First-principles data

1. Si7C6Ge (space group Imm2), -0.8% uniaxial strain along [001]: PBE maximum first-shell bond length around carbon 2.000 Å, mean ε_trans 0.244 %
2. MoSi3C4 (space group Cm), -1% uniaxial strain along [001]: PBE maximum first-shell bond length around carbon 2.115 Å, mean ε_trans 0.241 %
3. Ti3W3C5 (space group Cm), +2.4% biaxial strain in the (001) plane: PBEsol maximum first-shell bond length around carbon 2.225 Å, relative change in the (001) interplanar spacing -1.450 %
4. monoclinic Nb3WC2 (space group Cm), +1% uniaxial strain parallel to [001]: r2SCAN maximum first-shell bond length around carbon 2.206 Å, mean ε_trans -0.242 %
5. monoclinic Nb6C5, (001)-plane biaxial strain: -1.2%: PBEsol maximum first-shell bond length around carbon 2.236 Å, relative change in the (001) interplanar spacing 0.832 %
6. orthorhombic Si2CGe (space group Pmn21): PBEsol maximum first-shell bond length around carbon 1.980 Å
7. orthorhombic GeSn2C2 (space group Imm2), pressurized to 0.5 GPa: rev-vdW-DF2 maximum first-shell bond length around carbon 1.888 Å, (V − V0)/V0 -0.853 %
8. orthorhombic HfNb2CN2 (space group Imm2), +2.4% uniaxial strain parallel to [010]: PBEsol maximum first-shell bond length around carbon 2.255 Å, mean ε_trans -0.470 %